Calculated properties

Crystal & Space group & System & Functional & Result \\
\hline
ordered In$_{0.25}$Al$_{0.75}$N & #8 & holes & r²SCAN with spin–orbit coupling & thermoelectric power (TEP) at 600 K with doping of 1e+18 per cubic centimetre 710 μV K⁻¹; thermoelectric power (TEP) at 600 K with doping of 1e+19 per cubic centimetre 512 μV K⁻¹; thermoelectric power (TEP) at 600 K with doping of 1e+20 per cubic centimetre 314 μV K⁻¹; thermoelectric power (TEP) at 600 K with doping of 1e+21 per cubic centimetre 130 μV K⁻¹ \\
RhPdBaO6 & P312, trigonal & for T = 600 K & r2SCAN & ω at 50% κ$_{ph}$ accumulation (100 nm grains) 86 cm-1; ω at 90% κ$_{ph}$ accumulation (100 nm grains) 277 cm-1 \\